Calculated properties

r2SCAN+U gives FeOF (Pmn2_1, #31) a rms displacement at 298 K (F, a) of 0.091 Å, a rms displacement at 298 K (F, b) of 0.089 Å and a rms displacement at 298 K (F, c) of 0.101 Å.

r2SCAN predicts that ZnGa2O4 (zinc gallium oxide) (Imma, #74) has a rms displacement at 298 K (O, a) of 0.070 Å, a rms displacement at 298 K (O, b) of 0.068 Å and a rms displacement at 298 K (O, c) of 0.068 Å.

r2SCAN+U predicts that SrLaCoO4 (strontium lanthanum cobalt oxide) (Cmcm, #63) has a rms displacement at 298 K (Co, a) of 0.048 Å, a rms displacement at 298 K (Co, b) of 0.059 Å, a rms displacement at 298 K (Co, c) of 0.048 Å, a rms displacement at 298 K (O, a) of 0.084 Å, a rms displacement at 298 K (O, b) of 0.088 Å and a rms displacement at 298 K (O, c) of 0.083 Å.

r2SCAN+U gives Ca2Co3O8 (calcium cobalt oxide) (P-1, #2) a rms displacement at 298 K (O, a) of 0.074 Å, a rms displacement at 298 K (O, b) of 0.076 Å and a rms displacement at 298 K (O, c) of 0.077 Å.